Calculated properties

We ran r²SCAN on LaCuIn4 (Cmcm, #63) and found that its 5s orbital population per In atom (occupied states) is 1.1, its occupied In 5s band center relative to the Fermi level is -5.58 eV, its 5p orbital population per In atom (occupied states) is 2.0 and its occupied In 5p band center relative to the Fermi level is -3.18 eV. When RaZn2Si2O7 (Cmcm, #63) is calculated with r²SCAN, the 3d orbital population per Zn atom (occupied states) is 9.9, the occupied Zn 3d band centre relative to the VBM is -3.97 eV, the 3p orbital population per Si atom (occupied states) is 0.9, the occupied Si 3p band centre relative to the VBM is -4.19 eV, the 2p orbital population per O atom (occupied states) is 5.3 and the occupied O 2p band centre relative to the VBM is -2.70 eV. We ran r²SCAN on HfRh4Al3 (R-3m, #166) and found that its 5d orbital population per Hf atom (occupied states) is 2.9, its occupied Hf 5d band center relative to the Fermi level is -3.98 eV, its 4d orbital population per Rh atom (occupied states) is 8.4, its occupied Rh 4d band center relative to the Fermi level is -3.56 eV, its 3p orbital population per Al atom (occupied states) is 2.1 and its occupied Al 3p band center relative to the Fermi level is -4.47 eV. When LaRuCuGa2 (P4/nmm, #129) is calculated with r²SCAN, the 5d orbital population per La atom (occupied states) is 2.1, the occupied La 5d band center relative to the Fermi level is -2.45 eV, the 4f orbital population per La atom (occupied states) is 0.2, the occupied La 4f band center relative to the Fermi level is -1.44 eV, the 4d orbital population per Ru atom (occupied states) is 7.4 and the occupied Ru 4d band center relative to the Fermi level is -1.73 eV. We ran r2SCAN+rVV10 on Tl2AgTaS4 (P21/c) and found that its 3p orbital population per S atom (occupied states) is 4.6 and its occupied S 3p band centre relative to the VBM is -2.31 eV. We ran r2SCAN+U on SrCrAmO4 (I4mm, #107) and found that its 3d orbital population per Cr atom (occupied states) is 4.1, its occupied Cr 3d band centre relative to the VBM is -2.82 eV, its 6d orbital population per Am atom (occupied states) is 1.2, its occupied Am 6d band centre relative to the VBM is -3.79 eV, its 5f orbital population per Am atom (occupied states) is 6.2 and its occupied Am 5f band centre relative to the VBM is -0.80 eV. We ran r2SCAN+rVV10 on PrAl3Br12 (P3121, #152) and found that its 5d orbital population per Pr atom (occupied states) is 1.7, its 3p orbital population per Al atom (occupied states) is 1.5, its 4p orbital population per Br atom (occupied states) is 5.3 and its occupied Br 4p band centre relative to the VBM is -1.72 eV. When Zr(HPO4)2 (I41cd) is calculated with r²SCAN, the 2p orbital population per O atom (occupied states) is 5.0 and the occupied O 2p band centre relative to the VBM is -2.83 eV. When BaCeI2Br2 (C2/c, #15) is calculated with r2SCAN+U, the 5p orbital population per Ba atom (occupied states) is 5.8, the occupied Ba 5p band centre relative to the VBM is -15.50 eV, the 5d orbital population per Ce atom (occupied states) is 1.7, the occupied Ce 5d band centre relative to the VBM is -3.80 eV, the 4f orbital population per Ce atom (occupied states) is 1.4 and the occupied Ce 4f band centre relative to the VBM is -0.99 eV. We ran r2SCAN+rVV10 on La3C2Br3 (C2221, #20) and found that its 4p orbital population per Br atom (occupied states) is 5.3 and its occupied Br 4p band center relative to the Fermi level is -5.36 eV. When CeMgTcN3 (P21/m) is calculated with r²SCAN, the 2p orbital population per N atom (occupied states) is 4.1 and the occupied N 2p band centre relative to the VBM is -3.63 eV. We ran r2SCAN+U on NaLiFe(PO4)F (Pnma, #62) and found that its 2p orbital population per F atom (occupied states) is 5.8 and its occupied F 2p band centre relative to the VBM is -5.44 eV. When Rh4PtZn2Sn (P4/mmm, #123) is calculated with r²SCAN, the 5s orbital population per Sn atom (occupied states) is 1.3, the occupied Sn 5s band center relative to the Fermi level is -8.74 eV, the 5p orbital population per Sn atom (occupied states) is 2.8 and the occupied Sn 5p band center relative to the Fermi level is -4.50 eV. We ran r²SCAN on Sc6InS4 (Cmcm, #63) and found that its 3d orbital population per Sc atom (occupied states) is 1.9, its occupied Sc 3d band center relative to the Fermi level is -2.74 eV, its 5s orbital population per In atom (occupied states) is 1.3, its occupied In 5s band center relative to the Fermi level is -5.78 eV, its 5p orbital population per In atom (occupied states) is 2.8 and its occupied In 5p band center relative to the Fermi level is -1.79 eV. We ran r2SCAN+rVV10 on Rb2UNpSe6 (Fm-3m, #225) and found that its 5f orbital population per Np atom (occupied states) is 4.0, its occupied Np 5f band centre relative to the VBM is -1.35 eV, its 4p orbital population per Se atom (occupied states) is 4.4 and its occupied Se 4p band centre relative to the VBM is -2.24 eV. When C15H15O2RuS (P-1, #2) is calculated with r2SCAN+rVV10, the 4d orbital population per Ru atom (occupied states) is 6.9, the occupied Ru 4d band centre relative to the VBM is -2.94 eV, the 1s orbital population per H atom (occupied states) is 0.6, the occupied H 1s band centre relative to the VBM is -6.06 eV, the 2p orbital population per C atom (occupied states) is 2.8 and the occupied C 2p band centre relative to the VBM is -5.73 eV. We ran r²SCAN on Sc3Fe8Al (R3m) and found that its 3d orbital population per Sc atom (occupied states) is 2.0, its occupied Sc 3d band center relative to the Fermi level is -1.80 eV, its 3d orbital population per Fe atom (occupied states) is 6.8, its occupied Fe 3d band center relative to the Fermi level is -2.39 eV, its 3p orbital population per Al atom (occupied states) is 2.7 and its occupied Al 3p band center relative to the Fermi level is -3.07 eV. When Fe3CuSb8 (P2/m, #10) is calculated with r²SCAN, the 3d orbital population per Fe atom (occupied states) is 7.0, the occupied Fe 3d band center relative to the Fermi level is -2.15 eV, the 3d orbital population per Cu atom (occupied states) is 9.7, the occupied Cu 3d band center relative to the Fermi level is -3.77 eV, the 5s orbital population per Sb atom (occupied states) is 1.7 and the occupied Sb 5s band center relative to the Fermi level is -9.46 eV. When Na3CrH7 (Cm, #8) is calculated with r²SCAN, the 3d orbital population per Cr atom (occupied states) is 5.1, the occupied Cr 3d band centre relative to the VBM is -0.95 eV, the 1s orbital population per H atom (occupied states) is 1.3 and the occupied H 1s band centre relative to the VBM is -2.19 eV. We ran r2SCAN+rVV10 on BaCdOTe (P63mc, #186) and found that its 5p orbital population per Ba atom (occupied states) is 5.9, its occupied Ba 5p band centre relative to the VBM is -11.73 eV, its 4d orbital population per Cd atom (occupied states) is 9.9, its occupied Cd 4d band centre relative to the VBM is -7.95 eV, its 2p orbital population per O atom (occupied states) is 5.4 and its occupied O 2p band centre relative to the VBM is -1.61 eV. When CdC10N2H8Br2 (Cmmm, #65) is calculated with r2SCAN+rVV10, the 2p orbital population per C atom (occupied states) is 2.8, the occupied C 2p band centre relative to the VBM is -5.19 eV, the 4p orbital population per Br atom (occupied states) is 5.7 and the occupied Br 4p band centre relative to the VBM is -1.14 eV. When Y2MgPd4Ga3 (P-4m2, #115) is calculated with r²SCAN, the 4d orbital population per Y atom (occupied states) is 1.9, the occupied Y 4d band center relative to the Fermi level is -2.43 eV, the 4d orbital population per Pd atom (occupied states) is 9.3, the occupied Pd 4d band center relative to the Fermi level is -3.58 eV, the 4s orbital population per Ga atom (occupied states) is 1.3 and the occupied Ga 4s band center relative to the Fermi level is -6.80 eV. We ran r²SCAN on PtAgAu (P3m1, #156) and found that its 5d orbital population per Pt atom (occupied states) is 9.1, its occupied Pt 5d band center relative to the Fermi level is -2.75 eV, its 4d orbital population per Ag atom (occupied states) is 9.9, its occupied Ag 4d band center relative to the Fermi level is -4.61 eV, its 5d orbital population per Au atom (occupied states) is 9.7 and its occupied Au 5d band center relative to the Fermi level is -4.37 eV. We ran r²SCAN on Dy2Te4O11 (C2/c, #15) and found that its 5d orbital population per Dy atom (occupied states) is 1.2, its occupied Dy 5d band centre relative to the VBM is -3.36 eV, its 5s orbital population per Te atom (occupied states) is 1.3, its occupied Te 5s band centre relative to the VBM is -8.08 eV, its 5p orbital population per Te atom (occupied states) is 1.9 and its occupied Te 5p band centre relative to the VBM is -4.30 eV.